DFT results

Q: What does r2SCAN+rVV10 give for the reaction O-BBr2* + H2O → O-BBr(OH)* + HBr (co-reactant's ligand exchange; following O-H* + BBr3 → O-BBr2* + HBr; the grafted B is bonded to one O of the surface) on α-cristobalite SiO2(101) with 4.9 single silanols per nm² (1.63 nm² cell) (remark: charges from the smooth valence density)?
A: The transition-state Bader charge of the reacting boron atom is 2.13 e and the transition-state Bader charge of the reacting bromine atom is -0.60 e.